| crystal | case | theory | remark | result |
|---|---|---|---|---|
| interfacial Sn in the Rh(111)/Si3N4(0001) coincidence interface (beta polymorph of Si3N4) | area per solute 1.56 nm², supercell with 25:3 surface cells, rotation angle 30°, in-plane strains in Si3N4 of 2% and 2% | DFT (r2SCAN) | this method missed its lab check; an idealized interface, with no sites tried inside the Si3N4; the host has moments that may be an artifact; the fracture surfaces are metastable; includes a transfer of charge that parted faces wouldn't have | ΔW_sep per solute atom (Rice-Wang), solute on the Si3N4 fracture surface, negative for embrittlement 0.87 eV; change in work of separation per unit area, solute on the Si3N4 fracture surface 0.09 J m⁻² |
| Ge-segregated Mo(110)/3C-SiC(111) coincidence interface, Si-terminated | area per solute 0.84 nm², supercell with 6:5 surface cells, rotation angle 19.5°, in-plane strains in SiC of 2.3% and 0.2% | DFT (PBEsol) | the same calculation in r2SCAN missed its lab check; an idealized interface, with no sites tried inside the SiC; includes a transfer of charge that parted faces wouldn't have | ΔW_sep per solute atom (Rice-Wang), solute on the SiC fracture surface, negative for embrittlement -1.04 eV |
| Re at the Σ5 (210)[001] symmetric tilt grain boundary in bcc W | one solute atom per 0.90 nm² | DFT (r2SCAN) | only its sign was checked against measurements | Rice-Wang change in work of separation per solute atom, solute left in its as-cleaved position (negative if embrittling) 0.17 eV; change in the Griffith work of interfacial separation due to the solute (solute left at the site where cleavage finds it) 0.03 J m⁻² |
| Pd at the coincidence interface of Cu(111) with C-terminated 3C-SiC(-1-1-1) | one solute atom per 0.72 nm², matched at 13:9 surface cells, rotated by 13.9°, SiC strained by -1.4% and -1.4% | DFT (PBEsol) | the same calculation in r2SCAN missed its lab check; an idealized interface, with no sites tried inside the SiC | solute-induced change in the work of separation per solute atom in the Rice-Wang model, solute on the Cu side after fracture (negative = embrittling) -0.16 eV |
| sulfur at the coincidence-lattice interface of iridium (111) with the nitrogen-terminated (0001) face of WC-type TaN | area per solute 1.02 nm², supercell with 16:13 surface cells, rotation angle 13.9°, in-plane strains in TaN of 2.7% and 2.7% | RPBE | the same calculation in r2SCAN missed its lab check; an idealized interface, with no sites tried inside the TaN; the fracture surfaces are metastable | ΔW_sep per solute atom (Rice-Wang), solute on the TaN fracture surface, negative for embrittlement -1.73 eV |
| Cr at the (11-23)[1-100] symmetric tilt grain boundary in hcp Ru | one solute atom per 0.83 nm² | RPBE | only its sign in r2SCAN was checked against measurements | Rice-Wang change in work of separation per solute atom, solute at its most stable site on either fracture surface (negative if embrittling) -0.08 eV |
| Mg substituting for Al at the Σ3 (111)[1-10] symmetric tilt grain boundary in CsCl-type NiAl | one solute atom per 0.57 nm² | DFT (PBEsol) | not checked against measurements; the fracture surfaces are metastable | Rice-Wang change in work of separation per solute atom, solute at its most stable site on either fracture surface (negative if embrittling) -0.80 eV |
| substitutional Mg on the Cu site at the coincidence-site-lattice interface between Al-terminated θ-CuAl2(001) and bilayer graphene | 1.08 nm² per solute atom, 3:20 coincidence of surface unit cells, 15° in-plane rotation, strain in graphene of 3.5% and -0.4% | r2SCAN+rVV10 | the same calculation in r2SCAN missed its lab check; an idealized interface, with no sites tried inside the graphene; a lower, rearranged form isn't counted; may depend strongly on the coverage; a lower, rearranged form on a fracture surface isn't counted | Rice-Wang strengthening potency per solute atom for solute remaining on graphene after fracture (negative for an embrittler) 1.48 eV; change in the work of separation per unit interface area, solute segregated to the graphene fracture surface 0.22 J m⁻² |
| tantalum at the coherent interface between Rh(111) and Ru(0001) | 1 solute per 0.75 nm², 1:1 surface unit cell match, twist angle 0°, Ru strain -0.6% and -0.6% | DFT (r2SCAN) | this method missed its lab check; an idealized interface, with no sites tried inside the Ru; the host has moments that may be an artifact; the conductor would break within itself first | solute-induced change in the work of separation per solute atom in the Rice-Wang model, solute on the Rh side after fracture (negative = embrittling) -0.57 eV; ΔW_sep (solute on the Rh fracture surface) -0.12 J m⁻² |
| Au in bcc Mo at the Σ = 3 symmetric tilt boundary, GB plane (112), rotation axis [1-10] | A = 0.73 nm² per solute | RPBE | only its sign in r2SCAN was checked against measurements | Rice-Wang change in work of separation per solute atom, solute at its most stable site on either fracture surface (negative if embrittling) -1.72 eV |
| interstitial C at the coincidence interface of Al-terminated θ-CuAl2(001) with TiN(001) | area per solute 0.72 nm², supercell with 1:4 surface cells, rotation angle 0°, in-plane strains in TiN of 0.3% and 0.3% | DFT (PBEsol) | the same calculation in r2SCAN missed its lab check; an idealized interface, with no sites tried inside the TiN | ΔW_sep per solute atom (Rice-Wang), solute on the CuAl2 fracture surface, negative for embrittlement 0.03 eV |
| atomic silicon at the coherent boundary between (111)-oriented Cu and two-layer h-BN | area per solute 0.66 nm², supercell with 1:1 surface cells, rotation angle 0°, in-plane strains in BN of 0.7% and 0.7% | r2SCAN+rVV10 | the same calculation in r2SCAN missed its lab check; an idealized interface, with no sites tried inside the BN | solute-induced change in the work of separation per solute atom in the Rice-Wang model, solute on the Cu side after fracture (negative = embrittling) -0.06 eV; ΔW_sep (solute on the Cu fracture surface) -0.01 J m⁻² |
| Re at the coincidence interface of Mo(110) with two sheets of graphene | 1.12 nm² per solute atom, 16:22 coincidence of surface unit cells, 6.2° in-plane rotation, strain in graphene of -0.1% and -2.6% | rev-vdW-DF2 | the same calculation in r2SCAN missed its lab check; an idealized interface, with no sites tried inside the graphene | Rice-Wang strengthening potency per solute atom for solute remaining on graphene after fracture (negative for an embrittler) 7.76 eV |
| P substituting for Mo at the coincidence interface of tetragonal MoSi2(110) with N-terminated WC-type TaN(0001) | one solute atom per 0.71 nm², matched at 4:9 surface cells, rotated by 0.1°, TaN strained by 2.8% and 2.5% | RPBE | the same calculation in r2SCAN missed its lab check; an idealized interface, with no sites tried inside the TaN; the fracture surfaces are metastable | ΔW_sep per solute atom (Rice-Wang), solute on the MoSi2 fracture surface, negative for embrittlement -2.25 eV |
| Mg substituting for Al at the Σ5 (310)[001] symmetric tilt grain boundary in θ-CuAl2 | one solute atom per 0.91 nm² | DFT (r2SCAN) | not checked against measurements | Rice-Wang change in work of separation per solute atom, solute left in its as-cleaved position (negative if embrittling) 0.14 eV; change in the Griffith work of interfacial separation due to the solute (solute left at the site where cleavage finds it) 0.02 J m⁻²; solute segregation energy to the free surface of CuAl2, substitutional bulk reference, no migration to another surface site after cleavage (negative favours segregation) -0.27 eV |
| N-doped Ag Σ5 (210)[001] symmetric tilt grain boundary (fcc) | A = 0.75 nm² per solute | DFT (PBEsol) | only its sign in r2SCAN was checked against measurements | Rice-Wang change in work of separation per solute atom, solute at its most stable site on either fracture surface (negative if embrittling) -0.20 eV |
| Ca at the coincidence interface of Cu(111) with N-terminated TiN(111) | one solute atom per 0.66 nm², matched at 4:3 surface cells, rotated by 30°, TiN strained by -2.4% and -2.4% | RPBE | the same calculation in r2SCAN missed its lab check; an idealized interface, with no sites tried inside the TiN; may depend strongly on the coverage; the two sides sheared, so it depends on the coverage | ΔW_sep per solute atom (Rice-Wang), solute on the TiN fracture surface, negative for embrittlement -2.65 eV |
| zinc substituted for nickel at the (011) twin boundary in MnP-structured NiSi | A = 0.66 nm² per solute | DFT (r2SCAN) | not checked against measurements | Rice-Wang change in work of separation per solute atom, solute left in its as-cleaved position (negative if embrittling) -0.49 eV; change in the Griffith work of interfacial separation due to the solute (solute left at the site where cleavage finds it) -0.12 J m⁻²; solute segregation energy to the free surface of NiSi, substitutional bulk reference, no migration to another surface site after cleavage (negative favours segregation) -1.08 eV |
| interfacial Ge in the Rh(111)/N-TiN(111) coincidence interface (N-terminated TiN) | area per solute 1.00 nm², supercell with 16:13 surface cells, rotation angle 13.9°, in-plane strains in TiN of -0.4% and -0.4% | RPBE | the same calculation in r2SCAN missed its lab check; an idealized interface, with no sites tried inside the TiN | ΔW_sep per solute atom (Rice-Wang), solute on the TiN fracture surface, negative for embrittlement -0.34 eV |
| Mn replacing Si at the (101) twin boundary in C54-phase TiSi2 | 1 solute atom per 0.80 nm², axes chosen with a < b < c | DFT (PBEsol) | not checked against measurements | Rice-Wang change in work of separation per solute atom, solute left in its as-cleaved position (negative if embrittling) -0.43 eV |
| C-doped Au Σ5 (210)[001] symmetric tilt grain boundary (fcc) | A = 0.76 nm² per solute | DFT (PBEsol) | only its sign in r2SCAN was checked against measurements | Rice-Wang change in work of separation per solute atom, solute at its most stable site on either fracture surface (negative if embrittling) -0.39 eV |
| Ru_Si substitutional defect at the Σ5 (310)[001] symmetric tilt GB in CoSi2 (fluorite) | A = 0.89 nm² per solute | DFT (r2SCAN) | not checked against measurements; the host has moments that may be an artifact; the fracture surfaces are metastable | Rice-Wang change in work of separation per solute atom, solute left in its as-cleaved position (negative if embrittling) 0.42 eV; change in the Griffith work of interfacial separation due to the solute (solute left at the site where cleavage finds it) 0.08 J m⁻²; solute segregation energy to the free surface of CoSi2, substitutional bulk reference, no migration to another surface site after cleavage (negative favours segregation) -0.87 eV |
| Mn substituting for Cu at the coincidence interface of Al-terminated θ-CuAl2(001) with Ti(0001) | 1 solute per 1.08 nm², 3:15 surface unit cell match, twist angle 15°, Ti strain 0.1% and -3.6% | DFT (r2SCAN) | this method missed its lab check; an idealized interface, with no sites tried inside the Ti; the partner has distorted; the host has moments that may be an artifact; the interface was relaxed in a higher electronic state; the conductor would break within itself first; the fracture surfaces are metastable | solute-induced change in the work of separation per solute atom in the Rice-Wang model, solute on the Ti side after fracture (negative = embrittling) 0.82 eV; ΔW_sep (solute on the Ti fracture surface) 0.12 J m⁻² |
| Ti on the Al site at the CSL interface between Al-terminated θ-CuAl2(001) and O-terminated α-quartz SiO2(0001) | area per solute 1.08 nm², supercell with 3:5 surface cells, rotation angle 15°, in-plane strains in SiO2 of 3.5% and -0.4% | DFT (r2SCAN) | this method missed its lab check; an idealized interface, with no sites tried inside the SiO2; the partner has distorted; the conductor would break within itself first; the fracture surfaces are metastable; the bare oxygen-rich face may have a lower form | ΔW_sep per solute atom (Rice-Wang), solute on the CuAl2 fracture surface, negative for embrittlement 0.09 eV; change in work of separation per unit area, solute on the CuAl2 fracture surface 0.01 J m⁻² |
| Pd dopant in an asymmetrical Σ9 [1-10] (111)/(-1-15) tilt grain boundary of FCC Cu | A = 1.00 nm² per solute | DFT (PBEsol) | only its sign in r2SCAN was checked against measurements | Rice-Wang change in work of separation per solute atom, solute left in its as-cleaved position (negative if embrittling) 0.10 eV |
| Cr at the coincidence interface of Mo(110) with bcc Ta(110) | one solute atom per 0.63 nm², matched at 9:8 surface cells, rotated by 19.5°, Ta strained by 1.1% and 1.1% | DFT (r2SCAN) | this method missed its lab check; an idealized interface, with no sites tried inside the Ta; an atom of the conductor has entered the other material | solute-induced change in the work of separation per solute atom in the Rice-Wang model, solute on the Mo side after fracture (negative = embrittling) -0.70 eV; ΔW_sep (solute on the Mo fracture surface) -0.18 J m⁻² |
| magnesium at the coherent interface between Ir(111) and Ru(0001) | 1 solute per 0.77 nm², 1:1 surface unit cell match, twist angle 0°, Ru strain 0.5% and 0.5% | DFT (PBEsol) | the same calculation in r2SCAN missed its lab check; an idealized interface, with no sites tried inside the Ru; the conductor would break within itself first | solute-induced change in the work of separation per solute atom in the Rice-Wang model, solute on the Ir side after fracture (negative = embrittling) -0.86 eV |
| Co-for-Si substitution at the commensurate tetragonal MoSi2(110)/β-Si3N4(0001) interface | area per solute 0.53 nm², supercell with 3:1 surface cells, rotation angle 29.9°, in-plane strains in Si3N4 of 3.1% and 2.8% | DFT (PBEsol) | the same calculation in r2SCAN missed its lab check; an idealized interface, with no sites tried inside the Si3N4; the fracture surfaces are metastable; includes a transfer of charge that parted faces wouldn't have | ΔW_sep per solute atom (Rice-Wang), solute on the Si3N4 fracture surface, negative for embrittlement 1.57 eV |
| fluorine at the coincidence-lattice interface of copper (111) with the nitrogen-terminated (0001) face of WC-type TaN | area per solute 0.66 nm², supercell with 4:3 surface cells, rotation angle 30°, in-plane strains in TaN of -0.6% and -0.6% | DFT (r2SCAN) | this method missed its lab check; an idealized interface, with no sites tried inside the TaN; the fracture surfaces are metastable; the host has moments that may be an artifact | ΔW_sep per solute atom (Rice-Wang), solute on the TaN fracture surface, negative for embrittlement -4.33 eV; change in work of separation per unit area, solute on the TaN fracture surface -1.04 J m⁻² |
| Hf at the coincidence interface of Cu(111) with O-terminated α-quartz SiO2(0001) | one solute atom per 0.66 nm², matched at 4:1 surface cells, rotated by 0°, SiO2 strained by 2.8% and 2.8% | DFT (r2SCAN) | this method missed its lab check; an idealized interface, with no sites tried inside the SiO2; may depend strongly on the coverage; the conductor would break within itself first; the bare oxygen-rich face may have a lower form | solute-induced change in the work of separation per solute atom in the Rice-Wang model, solute on the Cu side after fracture (negative = embrittling) 3.70 eV; ΔW_sep (solute on the Cu fracture surface) 0.89 J m⁻² |
| substitutional Mn on the Mo sublattice at the (211) twin boundary in C11b MoSi2 | A = 0.85 nm² per solute | DFT (r2SCAN) | not checked against measurements | Rice-Wang change in work of separation per solute atom, solute at its most stable site on either fracture surface (negative if embrittling) -0.81 eV; segregation-induced change in ideal work of fracture per unit area, solute at its most stable site on either fracture surface -0.15 J m⁻²; fracture-surface segregation energy, lowest over the sites of both surfaces, relative to substitutional solute in bulk MoSi2 (negative = attractive) -1.32 eV |
| P substituting for Ir at the coincidence interface of IrAl(110) with Ta-terminated WC-type TaN(0001) | one solute atom per 1.14 nm², matched at 9:16 surface cells, rotated by 5.9°, TaN strained by -0.4% and -4.2% | DFT (PBEsol) | the same calculation in r2SCAN missed its lab check; an idealized interface, with no sites tried inside the TaN; the conductor would break within itself first | ΔW_sep per solute atom (Rice-Wang), solute on the TaN fracture surface, negative for embrittlement -1.85 eV |